PET-OMat-S+D3(BJ) (machine-learned potential) gives neutral P_i in In4PAsSb2 (space group I-42m, tetragonal) (pure-element reservoirs, 32-atom supercell) (remark: doubtful) an E_form of 1.89 eV. rVV10 predicts that a neutral S vacancy (site 3 of 5) in Sn4S5Te3 (space group P3m1) (36-atom cell, from the pure elements) has an E_form of 1.80 eV. N12 predicts that a neutral H interstitial in Hf3SnSe8 (space group P2/m) (24-atom cell, from the pure elements) (remark: doubtful: it includes the strain energy of another functional's geometry) has an E_form of 0.27 eV. HSE06 hybrid DFT predicts that neutral Sb_i in Ge2BiSb3Te8 (space group Cm, monoclinic) (pure-element reservoirs, 42-atom supercell) (remark: doubtful: it includes the strain energy of another functional's geometry) has an E_form of 2.43 eV. HSE06 hybrid DFT gives neutral C_i in Ir7Nb (space group Fm-3m, cubic) (supercell size: 32 atoms, chemical potential limit: Ir-rich) (remark: doubtful: it includes the strain energy of another functional's geometry) an E_form of 1.82 eV. HSE06+D3(BJ) predicts that neutral V_Zr (next to 3 Se and 3 Te) in Zr2HfSe3Te3 (space group P3m1, trigonal) (pure-element reservoirs, 36-atom supercell) (remark: doubtful: it includes the strain energy of another functional's geometry) has an E_form of 5.67 eV. r2SCAN+SOC gives neutral C_i in ordered Hf0.25Zr0.75 (space group Pmm2, orthorhombic) (supercell size: 32 atoms, chemical potential limit: Zr-rich) (remark: doubtful: it includes the strain energy of another functional's geometry) an E_form of -2.04 eV. HSE06 hybrid DFT gives neutral Si_Ge in ordered Ge0.25Si0.75 (space group Pmmn, orthorhombic) (supercell size: 32 atoms, chemical potential limit: Si-rich) (remark: doubtful: it includes the strain energy of another functional's geometry) an E_form of 0.01 eV. SG4 gives neutral V_Rh in SnRh3Sr2 (space group R-3m, rhombohedral) (pure-element reservoirs, 24-atom supercell) (remark: doubtful: it includes the strain energy of another functional's geometry) an E_form of 1.01 eV. optB88-vdW predicts that neutral V_Mg in AuMgSb (space group I-4m2, tetragonal) (24-atom supercell at -2% equibiaxial strain parallel to (001), pure elements as reservoirs) has an E_form of 0.96 eV. GGA-PBEsol gives a neutral H interstitial in Ca3Pd2Ag7 (space group C2/m) (36-atom cell, from the pure elements) an E_form of -0.21 eV. rev-vdW-DF2 predicts that a neutral S vacancy in Na2Nb2Se3S (space group P3m1) (32-atom cell, from the pure elements) (remark: doubtful: it includes the strain energy of another functional's geometry) has an E_form of 4.33 eV. DFT-LDA gives a neutral Sc vacancy (4-fold site) in Sc2InN (space group Cmcm) (32-atom cell, from the pure elements) (remark: doubtful: it includes the strain energy of another functional's geometry) an E_form of 3.94 eV. r2SCAN meta-GGA gives neutral V_Ge (site 1 of 4) in ordered Sn0.5Ge0.5 (space group R3m, rhombohedral) (supercell size: 32 atoms, chemical potential limit: Sn-rich) an E_form of 1.91 eV. GGA-PBEsol gives neutral V_O in RuTiBa2O6 (space group I4/mmm, tetragonal) (pure-element reservoirs, 30-atom supercell) an E_form of 4.11 eV. MACE-MPA-0+D3(BJ) (machine-learned potential) gives neutral V_Se (site 1 of 7) in Mo2W2SSe7 (space group P3m1, trigonal) (pure-element reservoirs, 36-atom supercell) an E_form of 3.00 eV. r2SCAN meta-GGA gives neutral V_Ni (site 1 of 4) in Ni9Fe2Ta (space group P4/mmm, tetragonal) (pure-element reservoirs, 48-atom supercell) an E_form of 1.70 eV. MACE-MPA-0 (machine-learned potential) predicts that neutral Ni_Ti in NiCo2TiSi2 (space group Pmn2_1, orthorhombic) (pure-element reservoirs, 24-atom supercell) has an E_form of 1.38 eV. TPSS gives a neutral H interstitial in YAgZrS4 (space group Imma) (28-atom cell, from the pure elements) (remark: doubtful: it includes the strain energy of another functional's geometry) an E_form of 1.03 eV. HSE06 hybrid DFT predicts that a neutral Ca vacancy in CaZrIr2 (space group P4/mmm) (32-atom cell, from the pure elements) (remark: doubtful: it includes the strain energy of another functional's geometry) has an E_form of 3.06 eV. GGA-PBEsol gives neutral Pd_Nb (next to 9 Nb and 5 Pd) in Pd2Nb5 (space group I4/mmm, tetragonal) (supercell size: 35 atoms, chemical potential limit: Nb-rich) an E_form of 0.94 eV. MACE-MPA-0 (machine-learned potential) predicts that a neutral O vacancy (site 2 of 7) in Mg2CdZn4O7 (space group R3m) (42-atom cell, from the pure elements) has an E_form of 4.32 eV. DFT-LDA predicts that neutral V_As (site 1 of 6) in Al5In2As6Sb (space group Cm, monoclinic) (pure-element reservoirs, 42-atom supercell) (remark: doubtful: it includes the strain energy of another functional's geometry) has an E_form of 4.24 eV. HSE06 hybrid DFT predicts that a neutral Bi vacancy (site 1 of 3) in Bi5S7 (space group C2/m) (36-atom cell, Bi-rich) (remark: doubtful: it includes the strain energy of another functional's geometry) has an E_form of -1.50 eV.